{"compound": "Mg-Au-Ga compound MgAuGa", "space_group": "Pnma, No. 62", "method": "r2SCAN meta-GGA", "resistivity times mean free path along worst axis [×10⁻¹⁶ Ω m²]": 16.1}
{"compound": "Mg-Ni-In compound Mg3Ni4In", "space_group": "P4/mmm, No. 123", "method": "r2SCAN meta-GGA", "resistivity times mean free path along worst axis [×10⁻¹⁶ Ω m²]": 11.5, "spin polarisation of current [%]": 54}
{"compound": "Co-Al compound CoAl3", "space_group": "P4_2/mnm, No. 136", "method": "r2SCAN meta-GGA", "resistivity times mean free path along worst axis [×10⁻¹⁶ Ω m²]": 39.6}
{"compound": "Y3CBi", "space_group": "P4/mbm", "method": "r2SCAN meta-GGA", "resistivity times mean free path along worst axis [×10⁻¹⁶ Ω m²]": 20.6}